Computed values

Crystal & System & Theory & Remark & O 1s XPS binding energy shift (initial-state approximation) referenced to the mean of all O sites in the defect-free film [eV] & Initial-state O 1s core-level binding energy shift relative to the same atom in the defect-free structure [eV] \\
\hline
amorphous phase of InGaZnO₄ (270 K/ps quench) & O atom (bonded to 2 In and 1 Zn; to 3 In and 1 Zn without the defect; 2.72 Å from the defect) at interstitial H (charge -1; as a hydroxyl; nearest metals Zn at 2.5 Å, In at 2.5 Å, In at 2.7 Å, Zn at 2.7 Å and Zn at 2.8 Å) & r²SCAN & not checked against measurements; a learned potential made the glass; the structure isn't a minimum in HSE06; it may ionize in a larger cell; metals trap two of the electrons, and in HSE06 such forms are almost never as stable as charge +1; includes a lasting rearrangement of the glass; without the cell's charged background, about 0.2 eV higher per unit of positive charge; with the core hole its sign may differ & -0.49 & -0.21 \\